Simulation summary

Within DD-PBE0 on HSE06 geometries, the O_N–Y_Al complex in Al1 N1 (charge 0, spin 1/2, about C1 symmetry, nucleus: Al with 4 N at 1.85 to 1.90 Å, 5.37 Å from the atom with the most spin) (remark: this charge is never the stable one) is found to have a ²⁷Al CQ of -2.34 MHz and a net spin within the atom's Voronoi cell of 0.005 electrons.
Y on Al's site next to a vacancy of O in alpha-Al2O3 (R-3c) (charge +1, spin 1/2, about C1 symmetry, nucleus: Al with 5 O at 1.82 to 1.95 Å, with the most spin) was studied in PBEsol on HSE06 geometries, where its ²⁷Al CQ equals 3.53 MHz and its net spin within the atom's Voronoi cell equals 0.232 electrons.